Calculated properties

Crystal, Case, Theory, Remark, "Core-level Mo 3d5/2 binding energy (from the Fermi level, calibrated to one measured line) [eV]", Core-level Mo 3d5/2 binding-energy shift (relative to the substrate's own line) [eV]
bare Mo(110), "surface Mo atom (bonded to H and 10 Mo, and to Al of the adsorbate; 0.1 Å above the adsorbate-free surface's top heavy atom; one of 3 alike) beside reacted AlH3(NMe3) (split into C3H11AlN (on Mo) and H (on Mo)), coverage 0.89 per nm²", PBEsol ΔSCF on r2SCAN+rVV10 geometries, "its lab check passed, but had no case like this; other products may be lower", 227.62, -0.27